Computed values

α-cristobalite SiO2(101) with 4.9 single silanols per nm², reaction O-SiMe3* + HfCl4 → O-HfCl3* + SiMe3Cl (inhibitor's displacement; following O-H* + SiMe3(NMe2) → O-SiMe3* + HNMe2; the grafted Si is bonded to one O of the surface), 1.63 nm² cell by HSE06-D3(BJ)//r2SCAN+rVV10 (remark: not checked against measurements) → activation energy from the adsorbed state 2.09 eV, TS energy vs. separated reactants 0.90 eV, backward barrier from the adsorbed products 1.64 eV, max(Ej − Ei) over all states i and later states j of the reaction path, including the desorbed state 2.09 eV
silicon (100)-(2×1) with a single hydrogen on each dimer atom, etch step (*Si)2(*SiH)SiH + MeOH(g) → (*Si)2(*SiH)Si(OCH3) + H2(g) (MeOH replacing H), 1.18 nm² surface cell by RPBE//r2SCAN+rVV10 (remark: r2SCAN+rVV10 missed its lab check on barriers) → activation energy from the adsorbed state 1.58 eV, ETS relative to the separated reactants 1.78 eV, backward barrier from the adsorbed product state 2.05 eV, largest cumulative energy rise from any state to a later one on the reaction and desorption pathway 1.78 eV